First-principles data

TiAs (space group Fm-3m)
functional: DFT (r2SCAN)
formation energy: -0.96 eV per atom
measured: TiAs (P63/mmc): formation enthalpy -149.7 kJ/mol